Simulation summary

elementary step SiH$_{2}$I$_{2}$* → SiH$_{2}$I* + I* on Mo$_{3}$Si(110) (Si termination) with N(CH$_{3}$)$_{2}$ pre-adsorbed at 3.7 per nm², slab area 1.35 × 10⁻¹⁴ cm² per cell | RPBE//rev-vdW-DF2 (remark: the layer rearranges into a higher form than its reference, and a lower one may exist; the search may have missed a lower arrangement of the layer) | reverse activation barrier from the separately adsorbed products 0.94 eV | energy of the transition state less that on the clean surface, both relative to the gas 1.28 eV